1. NiCuAl3 (P3m1): DFT-r2SCAN density of states within about 0.2 eV of the Fermi level 0.188 states/eV per atom, shear modulus (Hill average) 93.14 GPa, Young's modulus (Hill average) 226.3 GPa, elastic constant C11 247.9 GPa, elastic constant C12 79.53 GPa, elastic constant C13 58.75 GPa
2. Nb2WHfN4 (P-6m2): DFT-PBEsol density of states within about 0.2 eV of the Fermi level 0.347 states/eV per atom, shear modulus (Hill average) 182.4 GPa, Young's modulus (Hill average) 462.9 GPa, elastic constant C11 606.0 GPa, elastic constant C12 206.3 GPa, elastic constant C13 191.8 GPa
3. AlTi2N MAX phase, (0001) plane strained biaxially by +1%: DFT-PBEsol density of states within about 0.2 eV of the Fermi level 0.468 states/eV per atom, energy relative to the unstrained cell 2.635 meV/atom, mean in-plane stress, positive in tension 3.330 GPa
4. HfTaC2 (P-6m2): optB88-vdW density of states within about 0.2 eV of the Fermi level 0.286 states/eV per atom, mean Fermi velocity 6.066 10⁵ m/s
5. ZrTa2C3 (I4/mmm): DFT-PBEsol density of states within about 0.2 eV of the Fermi level 0.298 states/eV per atom, shear modulus (Hill average) 212.8 GPa, Young's modulus (Hill average) 518.4 GPa, elastic constant C11 575.9 GPa, elastic constant C12 221.4 GPa, elastic constant C13 115.4 GPa
6. Heusler TiPd2Sn (Fm-3m): DFT-r2SCAN density of states within about 0.2 eV of the Fermi level 0.582 states/eV per atom, mean Fermi velocity 3.720 10⁵ m/s
7. HfN (P63/mmc), at the lattice parameters of NbN: DFT-PBE density of states within about 0.2 eV of the Fermi level 0.311 states/eV per atom
8. ScAg2Al (Fm-3m): DFT-PBEsol density of states within about 0.2 eV of the Fermi level 0.399 states/eV per atom, mean Fermi velocity 6.047 10⁵ m/s, shear modulus (Hill average) 32.36 GPa, Young's modulus (Hill average) 88.22 GPa, elastic constant C11 124.1 GPa, elastic constant C12 98.80 GPa
9. WTiN2 (P-6m2), at the lattice parameters of HfWN2: WC density of states within about 0.2 eV of the Fermi level 0.148 states/eV per atom
10. MoVC2 (R3m): optB88-vdW density of states within about 0.2 eV of the Fermi level 0.700 states/eV per atom, mean Fermi velocity 3.305 10⁵ m/s
11. Ni2Ti3 (P-3m1): DFT-PBEsol density of states within about 0.2 eV of the Fermi level 1.368 states/eV per atom, spin polarisation near the Fermi level 10.59 %, shear modulus (Hill average) 32.98 GPa, Young's modulus (Hill average) 91.78 GPa, elastic constant C11 188.2 GPa, elastic constant C12 125.6 GPa
12. ordered Ga0.5Al0.5Sb (R-3m): DFT-PBEsol density of states within about 0.2 eV of the Fermi level 0.519 states/eV per atom, mean Fermi velocity 9.252 10⁵ m/s